Calculated properties

ScSbSe2Te [P1, No. 1], neutral Sc vacancy (VSc) (next to 3 Se and 3 Te), 40-atom supercell, elemental reference states by optB86b-vdW (remark: doubtful: it includes the strain energy of another functional's geometry) => formation energy 4.84 eV
BaSrGe3 (001) surface [Cmcm, No. 63], 8.4 Å slab by DFT (r2SCAN) => calculated E_gap 0.00 eV